Computed values

| Crystal | Space group | System | Method | Remark | Result |
|---|---|---|---|---|---|
| wurtzite BeO | P63mc | B on Be's site, in its lowest form at each charge | HSE06 | not checked against measurements | relaxation volume (charge -1, Fermi level at the valence band top) 5.5 Å³; relaxation volume (charge -1, Fermi level at the conduction band bottom) -2.5 Å³; slope of the formation energy with tensile biaxial strain in the (001) plane (charge -1, Fermi level at the valence band top) -195 meV/%; slope of the formation energy with tensile strain under uniaxial stress along [100] (charge -1, Fermi level at the valence band top, minimum over orientations) -107 meV/%; slope of the formation energy with tensile strain under uniaxial stress along [100] (charge -1, Fermi level at the valence band top, maximum over orientations) -5 meV/% |
| a-SiO2 with a surface OH coverage of 4.1 per nm² | - | reaction O-H* + benzaldehyde → O-(benzaldehyde·H)*, 1.45 nm² periodic slab model | ωB97M-V//r²SCAN+rVV10 | not checked against measurements; one patch of a glass that a learned potential made; the slab has a lower form | reaction energy (from the separated reactants to the adsorbed products, with the surface annealed) -1.03 eV |
| gaseous TiCpBr | - | name: bromo(cyclopentadienyl)titanium | ωB97M-V//ωB97X-D3(BJ) | a ground state's spin is unsure | change in the anion's energy on relaxing from the neutral's geometry -0.05 eV |
| La-doped tetragonal (P42/nmc) HfO2 with La on 12.5% of cation sites and compensating vacancies on 3.12% of O sites | - | unstressed, disorder represented by a single Hf28La4O62 quasirandom cell | LDA | not checked against measurements; the tetragonal cell is distorted, and is tetragonal only on average; nearer to cubic than to tetragonal | shortest edge of the pseudocubic cell 5.081 Å; middle edge of the pseudocubic cell 5.084 Å; longest edge of the pseudocubic cell 5.133 Å |
| monoclinic zirconia | - | hydrogen–carbon defect pair (H_{i}–C_{O}), C1-symmetric defect at the 3-fold O site, q = +3 | r²SCAN | - | bond length C-H (at the defect) 1.088 Å; net spin moment 0 μB |
| gas-phase dissociative ionization e⁻ + Hf(OMe)4 → Hf(OMe)3 + OCH3⁺ (rearranged) + 2 e⁻ | - | - | PBE0-D3(BJ)//ωB97X-D3(BJ) | not checked against measurements | thermochemical threshold energy at 0 K 12.24 eV |
| the gas-phase reaction Mo(iPr-amd)3 + H2 → MoH(iPr-amd)2 + HiPr-amd | - | iPr-amd: N,N'-diisopropylacetamidinato | transition-state theory on r²SCAN-D4//PBE0-D3(BJ) | not checked against measurements; the saddle lies below the separated products; oxidative addition wasn't searched | log10 of the rate per molecule in s⁻¹ under 100 Pa of the co-reactant (200 °C) -7.6; log10 of the rate per molecule in s⁻¹ under 100 Pa of the co-reactant (300 °C) -5.6; log10 of the rate per molecule in s⁻¹ under 100 Pa of the co-reactant (400 °C) -4.2 |
| gaseous As(CF3) | - | name: (trifluoromethyl)arsenic | ωB97M-V//ωB97X-D3(BJ) | - | As 4p share of the extra electron's orbital in the relaxed anion 93 %; root-mean-square radius of the extra electron's orbital in the relaxed anion 1.8 Å |
| gas-phase reaction RuCp2 + SiH(NH2)3 → RuHCp + Si(NH2)3(cyclo[CHCHCHCHCH]) | - | second reactant: a molecular model of a hydride on nitride; surface modeled: silicon nitride | transition-state theory with Eckart tunneling on r²SCAN-D4//ωB97X-D3(BJ) | not checked against measurements; in ωB97M-V at 300 °C it's limited by the products' separation, so only an upper bound; another of the model's groups binds in the highest saddle, which may lie too low | log10 of the rate constant in cm³ molecule⁻¹ s⁻¹ (100 °C, high-pressure limit) -54.0; log10 of the rate constant in cm³ molecule⁻¹ s⁻¹ (200 °C, high-pressure limit) -44.0; log10 of the rate constant in cm³ molecule⁻¹ s⁻¹ (300 °C, high-pressure limit) -37.4; log10 of the rate constant in cm³ molecule⁻¹ s⁻¹ (400 °C, high-pressure limit) -32.8 |
| atomic H adsorbed on Al/Sc-terminated Al3Sc(111) precovered with 13.8 Al per nm² | - | periodic surface cell of 1.16 square nanometres | rev-vdW-DF2 | - | net Bader charge on the adsorbate -0.91 e; work function change on adsorption -0.02 eV; highest harmonic wavenumber of the adsorbate 880 cm-1 |
| PbZrO3 perovskite | - | space group R3c, zero stress, pseudocubic axes with a ≤ b ≤ c | LDA | the same calculation in PBEsol on the r2SCAN+rVV10 structure missed its lab check | optical permittivity along a 6.28; optical permittivity along b 6.29; optical permittivity along c 6.29 |
| OH-terminated a-WO3 (4.1 OH/nm²) as a model for tungsten native oxide | - | HfCl4 adsorbed on a full inhibitor layer of bis(dimethylamino)dimethylsilane (bound by SiMe2(NMe2)2 + 2 H* → SiC4H13N* + C2H7N; 2.0 per nm²), 1.46 nm² periodic slab model | transition-state theory on optB88-vdW//r²SCAN+rVV10 | not checked against measurements; one patch of a glass that a learned potential made; other bonds change too; with estimated vibrations | Arrhenius activation energy of molecular desorption (250 °C) 1.34 eV; log10 of the rate constant of molecular desorption in s⁻¹ (150 °C) 1.8; log10 of the rate constant of molecular desorption in s⁻¹ (250 °C) 4.9; log10 of the rate constant of molecular desorption in s⁻¹ (350 °C) 6.9 |
| a-Al2O3 between ruthenium (0001) contacts | - | O atom (bonded to 1 Al at 1.75 Å and 3 Ru at 2.07 to 2.23 Å; 1.5 Å outside the electrode's outer plane) in a stack | r²SCAN ΔSCF | atoms' shifts narrowly missed their lab check; one small model of the interface; the stack has a lower, rebuilt form; the oxide's binding energies are probably too high | core-level O 1s binding energy (from the Fermi level, calibrated to one measured line) 530.49 eV |
| amorphous Si3N4 with 4.3 NH2 and 4.3 NH per nm² | - | tricarbonyl(trimethylenemethane)ruthenium adsorbed on a full inhibitor layer of HCOOH (bound by HCOOH + NH2* → CHO2* + NH3; 4.3 per nm²), less one molecule per cell,, 1.16 nm² cell, gas at 10 Pa | transition-state theory on ωB97M-V//r²SCAN+rVV10 | not checked against measurements; one patch of a glass that a learned potential made; the slab has a lower form; with estimated vibrations | log10 of the equilibrium fractional coverage by the intact molecule, ignoring reactions (250 °C) -7.9 |
| Y-doped polar orthorhombic (Pca2_1) Hf0.5Zr0.5O2 with Y on 6.25% of cation sites, compensating vacancies on 1.56% and uncompensated vacancies on 1.56% of the O sites | - | fully relaxed, one Hf15Zr15Y2O62 SQS, uniform shift-across (SA) switching path through Pbcm, O passing through the cation planes | r²SCAN+rVV10 | - | mean travel of the anions relative to the cations 0.718 Å; effective charge of an anion over its travel -2.02 e |
| TiCpCl3 adsorbed on N/Ti-terminated TiN(100) | - | - | r²SCAN+rVV10//rev-vdW-DF2 | the same calculation in rev-vdW-DF2 missed its lab check on binding energies | harmonic free energy of adsorption at 10 Pa (200 °C) -1.24 eV; harmonic free energy of adsorption at 10 Pa (300 °C) -0.97 eV; harmonic free energy of adsorption at 10 Pa (400 °C) -0.72 eV |
| In-Ga-Zn oxide (amorphous, 4:1:1 metal atomic ratio) | - | O atom (bonded to 3 In and 1 Zn; 3.79 Å from the defect) at interstitial H (charge +1; as a hydroxyl; nearest metals Zn at 2.4 Å, In at 2.5 Å, In at 2.6 Å, In at 2.7 Å and In at 2.7 Å) | HSE06 on r²SCAN geometries | such values missed their lab check; a learned potential made the glass | quadrupole coupling C_Q of ¹⁷O 1.62 MHz |
| bond scission in SiBr2Cl2* yielding SiBr2Cl* + Cl* on hexagonal MoSi2(10-11) terminated by Si atoms | - | - | RPBE//rev-vdW-DF2 | - | energy of the transition state relative to the gas-phase reactant 1.29 eV |
| the gas-phase dissociative ionization e⁻ + SbMe2(SMe) → SbMe(SMe)⁺ + CH3 + 2 e⁻ | - | - | ωB97M-V//ωB97X-D3(BJ) | not checked against measurements | thermochemical threshold energy at 0 K 9.44 eV |
| isolated system of one neutral potassium atom and one neutral tantalum atom | - | collision treated classically, repulsive wall only, lowest state found, as a function of relative translational energy | scalar-relativistic LDA | not checked against measurements | momentum-transfer cross section (at 100 eV) 4.25 Å²; momentum-transfer cross section (at 300 eV) 2.61 Å²; momentum-transfer cross section (at 1000 eV) 1.41 Å²; momentum-transfer cross section (at 3000 eV) 0.735 Å² |
| RuCp2 adsorbed on Ru/Si-terminated CsCl-type RuSi(110) | - | - | r²SCAN+rVV10//rev-vdW-DF2 | the same calculation in rev-vdW-DF2 missed its lab check on binding energies | harmonic free energy of adsorption at 10 Pa (200 °C) 0.48 eV; harmonic free energy of adsorption at 10 Pa (300 °C) 0.73 eV; harmonic free energy of adsorption at 10 Pa (400 °C) 0.96 eV |
| substitutional I on one Si site 5.3 Å below the Si-terminated ZrSi2(021) surface | - | axes c < a < b | r²SCAN+rVV10 on rescaled rev-vdW-DF2 geometries | the same calculation in rev-vdW-DF2 missed its lab check on pure metals | substitution energy (I taken from gaseous HI minus ½ H2, Si returned to solid Si) 2.13 eV |
| gas-phase reaction V(NiPr2)4 → VH(NiPr2)3 + iPrN=CMe2 | - | - | transition-state theory on r²SCAN-D4//PBE0-D3(BJ) | not checked against measurements | log10 of the high-pressure rate constant in s⁻¹ (200 °C) -8.4; log10 of the high-pressure rate constant in s⁻¹ (300 °C) -4.7; log10 of the high-pressure rate constant in s⁻¹ (400 °C) -2.0 |
| the aqueous conversion of C10H17N2O8⁺ (singlet, protonated at amine N ×2 and carboxyl O ×3) to C10H17N2O8⁺ (singlet, protonated at amine N and carboxyl O ×4) | - | ligand, in any protonation state: ethylenediaminetetraacetate | PBE0-D3(BJ)/SMD//B3LYP-D4 with no outer waters | not checked against measurements | standard Gibbs energy change at 25 °C -1.8 kJ/mol |
| MoOI2 adsorbed on the Mo (111) facet | - | - | detailed balance with unit sticking on rev-vdW-DF2 | this method missed its lab check on binding energies; a bond is so stretched that an adsorbate may be little more than its pieces | log10 of the desorption rate constant in s⁻¹ (200 °C) -58.4; log10 of the desorption rate constant in s⁻¹ (300 °C) -45.0; log10 of the desorption rate constant in s⁻¹ (400 °C) -35.5 |
| isolated system of one neutral iron atom and one neutral xenon atom | - | collision: head-on, energy: CM frame, electronic state: lowest found | scalar-relativistic LDA | not checked against measurements | distance of closest approach (at 1 eV) 2.131 Å; distance of closest approach (at 3 eV) 1.890 Å; distance of closest approach (at 10 eV) 1.636 Å; distance of closest approach (at 30 eV) 1.386 Å; distance of closest approach (at 100 eV) 1.101 Å; distance of closest approach (at 300 eV) 0.865 Å |
| an extra O atom in amorphous Ta50C25N25 | - | in one cell, at the most stable site, with nearby atoms Ta 2.06, Ta 2.07, Ta 2.20, Ta 2.29 Å away, without zero-point energy | PBEsol on rescaled r²SCAN geometries | not checked against measurements; a learned potential made the glass | solution energy at the most stable site (per atom, from triplet O2 gas) -3.71 eV |
| bond scission of adsorbed BH2Cl that gives BHCl* and H* on copper (111) | - | - | RPBE//rev-vdW-DF2 | not checked against measurements | reaction energy (each species adsorbed separately) 0.20 eV |
| SrTiO3 perovskite | - | (111) film clamped to the lattice of BaSnO3, space group Cc, pseudocubic axes a ≤ b ≤ c | PBEsol | not checked against measurements | lattice constant a 4.004 Å; lattice constant b 4.030 Å; lattice constant c 4.030 Å; volume per formula unit 64.76 Å³; mean bond angle at the anions that join octahedra 165.5 degrees; largest deviation of a cell angle from 90° 3.0 degrees |
| a-InGaZnO4 obtained at a quenching rate of 3 K ps⁻¹ | - | O atom (bonded to 2 In and 1 Zn at 1.87 to 2.04 Å), undefected host, quenched structure no. 5 | HSE06 on r²SCAN geometries | such values missed their lab check; a learned potential made the glass | quadrupole coupling C_Q of ¹⁷O 4.76 MHz |
| clean GaN(11-20) | - | reaction In (adatom) + Ga (top layer) → In (top layer) + Ga (adatom) (an adatom's exchange into the top layer), 1.14 nm² cell | transition-state theory on r²SCAN+rVV10 | not checked against measurements; its electronic state is in doubt | log10 of the rate constant of crossing the barrier in s⁻¹ (700 °C) 1.5; log10 of the rate constant of crossing the barrier in s⁻¹ (900 °C) 3.5; log10 of the rate constant of crossing the barrier in s⁻¹ (1100 °C) 4.8 |
| gas-phase reaction NiCl2(tmeda) → NiCl2 + tmeda | - | tmeda: tetramethylethylenediamine | a collision-limit estimate on ωB97M-V//PBE0-D3(BJ) | not checked against measurements; unsure, as CCSD(T) disagrees | log10 of an upper bound on the high-pressure rate constant in s⁻¹ (200 °C) -6.5; log10 of an upper bound on the high-pressure rate constant in s⁻¹ (300 °C) -2.2; log10 of an upper bound on the high-pressure rate constant in s⁻¹ (400 °C) 0.9 |